Calculated properties

wurtzite-type Ga0.67Sc0.33N(0001) capacitor with Ti-terminated TiN(111) electrodes at zero bias, single-domain film 8 cation planes thick, less abundant cation ordered in zigzag chains, TiN in the rock-salt structure strained to match the film
functional: RPBE on r2SCAN+rVV10 geometries
remark: the same calculation in HSE06 missed its lab check; an interface reacted
n-type Schottky barrier with polarisation pointing away from the interface: 1.22 eV
EC − EF at the interface that the polarisation points towards: 0.53 eV
Schottky barrier for holes ΦBp (P away from the contact): 1.92 eV
p-type Schottky barrier with polarisation pointing towards the interface: 2.61 eV

α-cristobalite SiO2(101) with 4.9 single silanols per nm², C atom (bonded to H, 2 C and Mg; one of 7 alike) of intact adsorbed MgCp2, coverage 0.61 per nm²
functional: r2SCAN ΔSCF on r2SCAN+rVV10 geometries
remark: not checked against measurements; partly dissociated, with a bond stretched by over 18%
ΔEB(C 1s) relative to C bound to H, 2 C and Mg in the free Mg(C5H5)2 molecule: -0.48 eV
initial-state part of the C 1s shift (relative to C bonded to H, 2 C and Mg in gaseous MgCp2): 0.20 eV
final-state (screening) part of the C 1s shift (relative to C bonded to H, 2 C and Mg in gaseous MgCp2): -0.68 eV

addition MoOCl4(g) + H2(g) → MoH(OH)Cl4(g)
functional: transition-state theory with Eckart tunneling on PW6B95-D3(BJ)//ωB97X-D3(BJ)
remark: not checked against measurements; may be far slower at low pressure
log₁₀ of the rate coefficient in cm³ molecule⁻¹ s⁻¹ at 100 °C in the high-pressure limit: -40.8
log₁₀ of the rate coefficient in cm³ molecule⁻¹ s⁻¹ at 200 °C in the high-pressure limit: -35.2
log₁₀ of the rate coefficient in cm³ molecule⁻¹ s⁻¹ at 300 °C in the high-pressure limit: -31.2
log₁₀ of the rate coefficient in cm³ molecule⁻¹ s⁻¹ at 400 °C in the high-pressure limit: -28.4

Ruddlesden-Popper Sr2TiO4 supercell (4 f.u.) in which Zr replaces 2 of the Ti atoms, lowest arrangement found, stress-free, space group P21/c, the ideal Ruddlesden-Popper cell's axes a ≤ b
functional: GGA-PBEsol
remark: the same calculation in PBEsol on the r2SCAN+rVV10 structure missed its lab check
aa component of the electronic dielectric tensor: 4.61
clamped-ion permittivity along the b axis: 4.61
high-frequency relative permittivity parallel to the c axis: 4.52

step Al(CH3)* + H* ⟶ CH4* + Al* on the mixed Al/Ir-terminated IrAl(110) slab
functional: RPBE//rev-vdW-DF2
barrier height from the separately adsorbed reactants: 2.05 eV

F/Mo(100) with 20.2 F atoms nm⁻² adsorbed on the originally clean surface, periodic surface cell, 0.79 nm² in area
functional: r2SCAN+rVV10
remark: a rebuilt layer, which a real surface needn't reach; from a provisional projection; r2SCAN+rVV10's magnetism here may be an artefact
back-bond strength as mean ICOHP before modification, Mo–Mo bonds that stay intact at surface Mo bonding to 1 added F: -2.07 eV
back-bond strength as mean ICOHP after modification, intact Mo–Mo bonds of surface Mo bonded to 1 added F: -2.00 eV

bare Ru(0001), reaction Hf(NMe2)4 → Hf(NMe2)3* + NMe2* (Hf(NMe2)4 = tetrakis(dimethylamido)hafnium) at a full inhibitor layer of acetic acid (bound by AcOH → C2H3O2* + ½ H2; 7.6 per nm²), less one molecule per cell,, 1.57 nm² cell, gas at 10 Pa
functional: transition-state theory on optB88-vdW//r2SCAN+rVV10
remark: not checked against measurements; a surface atom is drawn up, over an unknown barrier; from a constrained structure, not a true saddle; the final products' energy is unknown; with estimated vibrations
log₁₀ of the net reaction rate per surface site (s⁻¹) at 150 °C, side reactions ignored: -56.1
log₁₀ of the net reaction rate per surface site (s⁻¹) at 250 °C, side reactions ignored: -46.6
log₁₀ of the net reaction rate per surface site (s⁻¹) at 350 °C, side reactions ignored: -40.2

Al2O3 on cation-terminated In0.5Ga0.5As(001), Ga atom (bonded to 1 O at 1.80 Å and 2 As at 2.42 to 2.50 Å; 0.0 Å from the defect's centre; 0.9 Å into the In0.5Ga0.5As from the interface) at a Ga dangling bond (backed by two As and one O) (charge +1; 0.9 Å into the In0.5Ga0.5As from the interface) in a stack
functional: PBEsol ΔSCF on HSE06 geometries
remark: atoms' shifts narrowly missed their lab check; one small model of the interface; the alloy is an ordered stand-in
EB(Ga 2p, with defect) − EB(Ga 2p, same atom without defect): 1.02 eV
initial-state term of ΔEB(Ga 2p) relative to the same atom in the defect-free model: 1.12 eV
ΔEB^final(Ga 2p), screening term only, vs. the same atom without the defect: -0.10 eV

gas-phase dipolar dissociation e⁻ + MoCl4(NH2) → MoCl4⁻ + NH2⁺ + e⁻
functional: PBE0-D3(BJ)//ωB97X-D3(BJ)
remark: not checked against measurements
thermochemical onset at 0 K: 10.51 eV

H-saturated Si(100)-2×1 (two H per dimer, one on each Si), band of the Si-Si stretch of Si bonded to three C and Si (mixed with the motion of the slab's own bonds; one mode per cell) at the reacting site after the step Si-H* + SiMe3Cl → Si-SiMe3* + HCl, computational cell 1.2 nm² in area
functional: r2SCAN+rVV10
remark: the product may have lower forms; less sure, as it couples to atoms that were held
ν̃_harm: 441 cm-1
ν̃_harm with H replaced by ²H: 429 cm-1

EI fragmentation Ti(SH)4 + e⁻ → [SH]⁺ + Ti(SH)3 + 2e⁻ (gas phase)
functional: PBE0-D3(BJ)//ωB97X-D3(BJ)
remark: not checked against measurements
thermochemical onset at 0 K: 13.37 eV

a 4-atom Mo cluster on Ti(0001)
functional: GGA-PBEsol
remark: the slab's magnetism may be an artefact; the same calculation in r2SCAN+rVV10 missed its lab check; reactions weren't searched for, so a lower one may exist
energy of the surface-bond-breaking configuration relative to the lowest-energy intact configuration: -0.26 eV

Nb–Ir pair (neutral atoms, isolated), zero of energy at infinitely separated atoms, lowest electronic state obtained
functional: scalar-relativistic MP2
remark: not checked against measurements; lacks spin-orbit coupling, which matters here
interatomic potential at 1.1 Å: 135.5 eV
interatomic potential at 1.2 Å: 79.36 eV
interatomic potential at 1.3 Å: 44.99 eV
interatomic potential at 1.4 Å: 23.47 eV

hydrogen interstitial (H_i) in amorphous Ga-Zn oxide with Ga:Zn = 5:1, q = -1, O–H group with O–Ga = 1.96, 1.97 Å and H···O = 2.02 Å to the next O
functional: r²SCAN
remark: a learned potential made the glass; this method's wavenumbers just missed their lab check
ω(O-H), harmonic stretch: 3546 cm-1
length of the O–H bond: 0.975 Å
H Bader charge: 0.60 e

amorphous HfF4 (a-HfF4), reaction HfCl4* → Hf vacancy + HfCl4(g) at a top Hf atom (originally bonded to 6 F), periodic surface cell, 1.39 nm² in area
functional: r2SCAN+rVV10
remark: not checked against measurements; a state may be metastable; one site of one small amorphous model
energy change on desorption of the etch product: 2.08 eV

cubic Cr2Ti in Fd-3m, single-crystalline, specularity parameter p = 0, average over crystal orientations
functional: RPBE + a Boltzmann size-effect model
remark: not checked against measurements; its bulk resistivity comes from a calculation that missed its lab check
resistivity at 295 K for a film thickness of 5 nm: 29.3 micro-ohm cm
resistivity at 295 K for a film thickness of 10 nm: 22.8 micro-ohm cm
resistivity at 295 K for a film thickness of 20 nm: 19.4 micro-ohm cm
resistivity at 295 K for a film thickness of 50 nm: 17.3 micro-ohm cm

Si3N4(10-10) (β phase, clean surface + 3.0 adsorbed HCl per nm²), periodic surface cell, 1.32 nm² in area
functional: r2SCAN+rVV10
remark: a rebuilt layer, which a real surface needn't reach
mean net atomic charge (Bader) of added H with 1 N neighbours: 0.44 e
average H–N bond length of added H bonded to 1 N: 1.016 Å

acac* → CH3CCHC(CH3)O* + O* reaction on aluminum/rhodium-terminated RhAl(110), acac: acetylacetonate
functional: harmonic transition-state theory on r2SCAN+rVV10//rev-vdW-DF2
remark: the same calculation in rev-vdW-DF2 missed its lab check on barriers
log10 of the forward rate coefficient in s⁻¹ at 200 °C: 8.7
log10 of the forward rate coefficient in s⁻¹ at 300 °C: 9.4
log10 of the forward rate coefficient in s⁻¹ at 400 °C: 9.9
log10 of the reverse rate constant in s⁻¹ at 300 °C, per site at unit coverages: 6.7

a 2-atom Co cluster on bare monoclinic HfO2(-111), lowest flat-lying form
functional: r2SCAN+rVV10
smallest Co-Co separation within the cluster: 2.40 Å
distance to the nearest surface O atom: 1.99 Å
Bader charge transfer from the cluster to the support (positive when the cluster loses electrons): 0.28 e
net Hirshfeld spin moment of the cluster: 4.1 μ_B
adhesion energy of the cluster to the support, without cluster relaxation energy (positive = attractive): 3.61 eV

am-InGaZnO4, Ga atom (bonded to 5 O; 2.80 Å from the defect) at interstitial H (charge -1; as a hydroxyl; nearest metals In at 2.6 Å, Zn at 2.6 Å, Ga at 2.7 Å, Ga at 2.8 Å and In at 3.0 Å)
functional: r²SCAN
remark: such values missed their lab check; a learned potential made the glass; metals trap two of the electrons, and in HSE06 such forms are almost never as stable as charge +1; includes a lasting rearrangement of the glass; the sign means little, as η is near 1
⁷¹Ga quadrupolar coupling constant C_Q: -22.4 MHz
η (EFG): 0.90

Na–Xe pair (neutral atoms, isolated), lowest-lying electronic state obtained
functional: scalar-relativistic r2SCAN
highest occupied molecular orbital energy at a separation of 3.25 Å: -2.83 eV
highest occupied molecular orbital energy at a separation of 3.5 Å: -2.91 eV
highest occupied molecular orbital energy at a separation of 3.75 Å: -2.97 eV

wurtzite AlN with Mg on 4.17% of the cation sites and O on 4.17% of the anion sites, stress-free, one quasi-random Al46Mg2N46O2 cell, single domain
functional: DFT-LDA
remark: the same calculation in r2SCAN+rVV10 missed its lab check
d33: 6.5 pm/V
d31: -2.7 pm/V
d15: -3.3 pm/V
substrate-clamped piezoelectric response d33,f along c: 4.81 pm/V

Mg–Bi pair (neutral atoms, isolated), zero of energy at infinitely separated atoms, lowest electronic state obtained
functional: scalar-relativistic ωB97M-V
remark: not checked against measurements
interatomic potential at 0.6 Å: 851.4 eV
interatomic potential at 0.7 Å: 515.6 eV
interatomic potential at 0.8 Å: 326.1 eV
interatomic potential at 0.9 Å: 207.0 eV

substitutional F on the O site in amorphous In-Ga-O (In:Ga = 3:1), oxygen position formerly bound to gallium (1.85 Å) and indium (2.17, 2.31, 2.32 Å), electron chemical potential at the CBM, atomic references ½F2 and ½O2
functional: HSE
remark: a learned potential made the glass; not checked against measurements; one site in one model; includes a lasting rearrangement of the glass
defect formation energy, q = -1: 2.49 eV